Computed values

* diamond-cubic Ge, defect pair of aluminum at a substitutional site and sulfur at a substitutional site, spin-polarized, total moment 1 μB at charge state 0 and 0 μB at charge state -1: DD-r2SCAN (remark: it has rearranged away from the named sites; one vibration describes it poorly; from an extrapolated curve; such values missed their lab check) electron–phonon coupling strength (Huang–Rhys factor) in charge state 0, from the geometry of charge state -1 49